Simulation summary

(110)-oriented Au1 Nb2 V1 surface (P4/mmm, #123), 4.6 Å thick
functional: r2SCAN+SOC
work function φ: 4.3 eV

Ta2Mo3S5Se5 (Cm), sheet, 1 layer
functional: r2SCAN+D3(BJ)
remark: doubtful
work function φ: 5.7 eV

(010)-oriented Mo1 Nb2 Ta1 W2 surface (Cmmm, #65), 11.4 Å thick
functional: HSE06 hybrid DFT
work function φ: 4.8 eV

(001)-oriented Al2 O1 Zr3 surface (P4132, #213), 7.3 Å thick
functional: r2SCAN meta-GGA
work function φ: 3.5 eV

(110)-oriented Cr5 Ir1 surface (P4/mmm, #123), 4.0 Å thick
functional: SOGGA
remark: doubtful
work function φ: 4.9 eV

MgRh2, (10-10) film, about 13 Å thick, with Cd for the outermost Mg
functional: DFT (PBEsol)
work function φ: 4.5 eV

(100)-oriented Co3 Si1 surface (Pmmn, #59), 7.9 Å thick
functional: DFT (PBEsol)
work function φ: 5.0 eV

Sc3CuAl2, (101) film, about 12 Å thick ({310} on the underlying cubic axes)
functional: DFT (PBEsol)
work function φ: 3.6 eV

(001)-oriented Al2 Ir1 La1 surface (Cmcm, #63), 7.3 Å thick
functional: r2SCAN meta-GGA
work function φ: 3.8 eV

(110)-oriented D03 Ta3W surface, 6.9 Å thick
functional: MGGAC
work function φ: 5.0 eV

Nb4AlGeC2 (P-6m2), (11-20) surface, 7.9 Å film
functional: HSE06 hybrid DFT
work function φ: 3.8 eV

Pd1 Sc1, (110)-oriented film, slab thickness of about 9 Å
functional: DFT-LDA
work function φ: 3.1 eV

(110)-oriented Ir3 Rh2 surface (I4/mmm, #139), 7.6 Å thick
functional: DFT (PBEsol)
work function φ: 5.5 eV

(100)-oriented Al1 Fe2 Zn1 surface (I-4m2, #119), 7.2 Å thick
functional: HSE06 hybrid DFT
work function φ: 4.2 eV

(11-20)-oriented Al1 Mg2 Pd4 Y1 surface (R-3m, #166), 11.3 Å thick
functional: r2SCAN meta-GGA
work function φ: 3.9 eV

(001)-oriented Co6 Sc1 Ti5 surface (Immm, #71), 18.9 Å thick
functional: r2SCAN+rVV10
remark: doubtful
work function φ: 4.4 eV

TiNbSi4 (C2/m), (100) surface, 13.6 Å film
functional: DFT-LDA
work function φ: 4.6 eV

In2 La6 Sb1, (10-10)-oriented film, thickness ≈ 8 Å, indices referred to the ordered cell, Al substituted for the outermost In
functional: DFT (PBEsol)
work function φ: 3.1 eV

(111)-oriented Cr1 V1 surface (Fd-3m, #227), 10.0 Å thick
functional: HSE06 hybrid DFT
work function φ: 4.1 eV

(001)-oriented C1 Hf2 N2 Zr1 surface (Immm, #71), 9.7 Å thick
functional: r2SCAN+SOC
work function φ: 2.9 eV

Pu2TaRh9 (P-3m1), (0001) surface, 13.6 Å film
functional: DFT (PBEsol)
work function φ: 4.1 eV

Hf1 S1 Se3 Ti1, substitutional vanadium impurity at the titanium site in a sheet, 1-in-6 replacement
functional: r2SCAN+D3(BJ)-ATM
work function φ: 5.9 eV

TaW4Mo (P21/m), (001) surface, 15.5 Å film
functional: HSE06 hybrid DFT
work function φ: 3.9 eV

(101)-oriented Sb2 Si1 V4 surface (I4/mcm, #140), 10.5 Å thick
functional: r2SCAN meta-GGA
work function φ: 4.3 eV